Simulation summary

Formula	Space group	Case	Theory	Remark	Result	lab value
Ca1 I4 Sr1	Cmmm	-	optB88-vdW	-	cell volume per atom 45 A^3/atom	-
As4 Ba3 Cd2 Cu2	P3̄m1	-	PBEsol+D3(BJ)	doubtful: it includes the strain energy of another functional's geometry	formation enthalpy -0.7 eV/atom	-
Br4 I2 K2 Li1 Sc1	I4/m	+1.5% biaxial strain in the (110) plane	hybrid DFT (HSE06)	-	calculated band gap 4.1 eV	-
O6 S1 Sb2	C2/c	-1.5% biaxial strain in the (010) plane	hybrid DFT (HSE06)	-	calculated min. direct gap 4.502 eV	-
Cs1 F6 Ge1 Li1	P312	-3% biaxial strain in the (0001) plane	optB88-vdW	-	E_strain 5.498 meV atom⁻¹; mean in-plane normal stress in the tension-positive convention -1.787 GPa	-
Ge1 Ru2 Si1 Y1	I4mm	-	DFT-PBEsol	-	cell volume per atom 17 A^3/atom	-
Pb3 Si3 Sn2	Cmm2	-1% biaxial strain in the (001) plane	hybrid DFT (HSE06)	-	cell volume per atom 30 A^3/atom	-
C2 Hf1 Nb1	R3̄m	+3% biaxial strain in the (11-20) plane	DFT (LDA)	doubtful: the average over energy may be far from the value at the Fermi level itself, and can even change the other way	N(E) within ~0.2 eV of EF 0.330 states/eV per atom	-
C1 Ge2 Si4 Sn1	Cm	-4.5% biaxial strain in the (001) plane, other dimensions held	DFT (r2SCAN)	doubtful	frequency of the lowest Γ-point optical mode (negative values denote imaginary frequencies) 45.07 cm⁻¹	-
Au1 Mo1 Ta1	Cmmm	-	rSCAN	doubtful: it includes the strain energy of another functional's geometry	formation enthalpy 0.0 eV/atom	-
lead metatantalate	P4/mmm	+0.75% uniaxial strain along [001]	DFT (r2SCAN)	-	cell volume per atom 14 A^3/atom	-
Mo3 Pt2 Ta3	R32	-	EAM (force field)	-	cell volume per atom 17 A^3/atom	-
monoclinic indium monoselenide	C2/m	+1.12% shear strain between [010] and [100]	PBEsol on HSE06 bands + SOC	-	directionally averaged electron mobility at 300 K 182.7 cm² V⁻¹ s⁻¹; orientation-averaged mobility of holes at 300 K 141.1 cm² V⁻¹ s⁻¹	unstrained InSe (hexagonal): electron mobility = 900 cm²/(V s); unstrained InSe (phase not stated): hole mobility = 5 cm²/(V s)
Hf3Co2In3	P-62m	-	DFT (LDA)	-	calculated band gap 0.0 eV	-
Ca2 In1 Sn1	P4/mmm	-	DFT-PBEsol	-	formation enthalpy -0.6 eV/atom	-
C4 Cr2 Mo1 Si1	P3m1	-	DFT (r2SCAN)	-	cell volume per atom 11 A^3/atom	-
Ag3 Au1 Ti2	P4mm	-	DFT (r2SCAN)	-	cell volume per atom 17 A^3/atom	-
InPO4	Cmmm	-	DFT-PBEsol	-	directionally averaged hole effective mass (harmonic mean) 1.485 m0; GH 92.94 GPa; Hill-averaged Young's modulus 243.8 GPa; isotropic Poisson ratio (VRH) 0.312; aggregate compressional wave velocity VP 7.650 km/s	-
Ag1 Ca4 Zn1	I422	-	DFT (LDA)	-	N(E) within ~0.4 eV of EF 0.848 states/eV per atom	-
Ag1 Pt3	P4/mmm	-	DFT-PBEsol	-	resistivity–mean free path product in the basal plane 5.146 10⁻¹⁶ Ω m²; ρλ product along [001] 8.609 10⁻¹⁶ Ω m²	-
GaAl3PBi3	Cm	-	hybrid DFT (HSE06)	-	formation enthalpy -0.1 eV/atom	-
Al4 Ga1 N2 P3	I4̄m2	-1.6% biaxial strain in the (001) plane	hybrid DFT (HSE06)	-	calculated band gap 0.4 eV	-
Pb1 S2 Zn1	Pmn2₁	-	rVV10	doubtful: the gap is so narrow that the bands may be inverted	conduction-band effective mass 0.27 m0	-
CaZrGeO5	P-1	-	DFT (LDA)	-	cell volume per atom 13 A^3/atom	-
Cd2 In1 Na1 S1 Se3	Cm	-	PET-MAD-S 1.6 (machine-learned potential)	-	bulk modulus 41 GPa	-
In2PSb	Pmc21	-	PET-OMat-S (machine-learned potential)	-	elastic Debye temperature θD 225.7 K	-
Ge2S2SeTe	P3m1	-	r2SCAN+rVV10	-	density 5.136 g/cm3; nearest-neighbor distance averaged over all atoms 2.547 angstrom; length of lattice vector a 3.498 angstrom; c lattice constant 12.69 angstrom; average Ge-site bond length (6 nearest neighbors) 2.588 angstrom	-
Na2 Pt1 Se2	Cmc2₁	+1.2% uniaxial strain along [010]	DFT-PBEsol	without LO-TO splitting	maximum zone-center phonon frequency (no LO-TO splitting) 226 cm⁻¹	-
Cl2 Hf1 Te1	R3m	-	DD-r2SCANH	-	calculated min. direct gap 2.546 eV	-
Ge1 La1 Ni4	Cmmm	-	DFT-PBEsol	without LO-TO splitting	maximum zone-center phonon frequency (no LO-TO splitting) 291 cm⁻¹	-
Hf1 S1 Se1	P3m1	at 8 GPa	r2SCAN+D3(BJ)+SOC	-	cell volume per atom 21 A^3/atom	-
C1 Hf2 O1	I4₁/amd	-	DFT-PBEsol	-	elastic tensor component C33 412.6 GPa; elastic tensor component C44 102.1 GPa; isotropic Poisson ratio (VRH) 0.247; aggregate compressional wave velocity VP 5.596 km/s; aggregate shear-wave velocity VS 3.244 km/s; elastic Debye temperature θD 469.0 K	-